PBE+D3(BJ) run on Al2GaSe2S (Cm) finished: hole mass (harmonic mean over directions) = 0.408 m_e